Simulation summary

alpha-SnO, H_i–K_Sn pair, defect charge 0, near-Cs geometry, strictly C1 by r²SCAN (remark: the structure may be metastable in r2SCAN) -> d(H–O) at the defect 0.982 angstrom, total magnetic moment (spin contribution) 0 μ_B